Calculated properties

r2SCAN gives Y4Cu2Te3(0001) surface (space group P-3m1, #164) a surface energy of 0.76 J/m2.

r2SCAN gives Cu5GaSi2Se8(1-11) surface (space group P1, #1) a surface energy of 0.33 J/m2.

r2SCAN gives PdCu2Zn5 (space group I4/mmm) a net moment of 0.00 μB/atom.

r2SCAN+rVV10 predicts that MgIn2Te4 (space group I-4, #82) (face: (1 1 0)) has a surface energy of the lowest termination of (110) of 0.46 J/m².

r2SCAN predicts that RhIrP (space group F-43m) has a bulk modulus of 275 GPa.

r2SCAN predicts that ReGaSi (space group P4/nmm, #129) has a density of 11.56 g/cm³, an energy above competing phases of -43 meV/atom and a cohesive energy of 5.34 eV/atom.

r2SCAN+rVV10 predicts that the (310) surface of Mg2CdTeSe2 (space group Cmc21) has a surface energy of 0.47 J/m2.

r2SCAN predicts that Mn2GeO6 (space group Pmma, #51) has a net moment of 0.00 μB/atom.

HSE06 predicts that Pb3HfO8 (space group P2, #3) has an energy of formation of -1.45 eV/atom.

r2SCAN+rVV10 gives a neutral vacancy on the nitrogen sublattice (V_N) in Sc5ZrN4 (space group F222, #22) a change of the net moment by a vacancy of 0.00 μB.

r2SCAN+rVV10 predicts that RbKBeSiSe4 (space group F222, #22) has a volume of 27.6 Å³/atom.

r2SCAN, against HSE06's band edges gives a rubidium atom occupying a strontium lattice site (Rb_Sr) in SrO2 (space group Immm, #71) a defect's deepest level, from the nearer band edge of 1.62 eV and a dopant acceptor level above the valence-band top of 1.62 eV.